{"formula": "Hf2Si3GeN8", "sg": "Cm", "xc": "PBEsol", "remark": "doubtful", "ΔHf [eV atom⁻¹]": -0.97}
{"formula": "VP2O7", "sg": "P2_1, No. 4", "xc": "PBE", "ΔHf [eV atom⁻¹]": -2.20}
{"formula": "Al3Ga3P5As", "sg": "P1, No. 1", "case": "neutral phosphorus self-interstitial (P_i), 24-atom supercell, elemental reference states", "xc": "MS2", "remark": "doubtful: it includes the strain energy of another functional's geometry", "defect formation enthalpy ΔHf [eV]": 3.54}
{"formula": "2H-MoS2", "sg": "P63/mmc", "case": "Sc substituting for Mo, 1 in 8", "xc": "MACE-MPA-0+D3(BJ) (machine-learned potential)", "energy of substitution [eV]": -0.24}
{"formula": "SnGeSi4", "sg": "Imm2, No. 44", "case": "(010) slab, d_slab = 8.0 Å, hydrogen termination", "xc": "HSE06@PBE", "calculated direct gap Eg,dir [eV]": 1.518}
{"formula": "NbAlO4", "sg": "Pbcn, No. 60", "xc": "MACE-MPA-0 (machine-learned potential)", "remark": "without LO-TO splitting", "ω_max(Γ) [cm⁻¹]": 780}
{"formula": "willemite-II Si3N4", "case": "neutral nitrogen self-interstitial (N_i), calculated in a cell of 28 atoms", "xc": "HSE06@PBE", "calculated largest gap near EF [eV]": 2.141, "calculated HOMO-LUMO gap [eV]": 1.479, "total spin magnetic moment of the cell [Bohr magnetons]": 1, "max. atomic spin moment ms [Bohr magnetons]": 0.182, "measured": "undoped Si3N4 (amorphous): band gap 5.0 eV (approximate value)"}
{"formula": "AlIn2YO6", "sg": "R3, No. 146", "xc": "r²SCAN", "volumetric mass density [g/cc]": 6.085, "average nearest-neighbor distance [Å]": 2.008, "cell parameter a [Å]": 5.387, "unit-cell parameter c [Å]": 14.38, "mean Y–neighbor distance (6 nearest neighbors) [Å]": 2.275, "mean In–neighbor distance (6 nearest neighbors) [Å]": 2.206}